We ran r²SCAN on RhGa on 6H-SiC(000-1) and found that its interfacial energy is 1.50 J/m^2.